Calculated properties

Ce_Zn at the 180° domain wall parallel to (21-30) in hexagonal wurtzite ZnO, an IDB* with a kink every 2½ cells, whose step moves those kinks, charge +2, one defect per 89 Å² of wall / LDA on r²SCAN+rVV10 geometries (remark: not checked against measurements; one structure has almost no gap; uncorrected for its images' field, which can attract the wall) / easier-direction activation barrier for a domain-wall step across the defect 0.089 eV / barrier to the wall stepping through the defect in the less favorable direction 0.089 eV / overall barrier to wall passage through the defect, lower-barrier direction 0.802 eV / overall activation energy for the domain wall to cross the defect, harder direction 0.806 eV
Mn_Ti–V_O pair at a (100)-oriented 180° domain wall of tetragonal BaTiO3, with a and b clamped to SrTiO3, charge 0, defect at (0.5, 0.5, 0.5) and (0.5, 0.5, 0) of the non-polar parent's cell, one defect per 65 Å² of wall, wall moving held flat / r²SCAN+rVV10 (remark: not checked against measurements; one structure has almost no gap; the defect partly reverses its neighbours) / easier-direction activation barrier for a domain-wall step across the defect 0.120 eV / barrier to the wall stepping through the defect in the less favorable direction 0.138 eV / overall barrier to wall passage through the defect, lower-barrier direction 0.374 eV / overall activation energy for the domain wall to cross the defect, harder direction 0.374 eV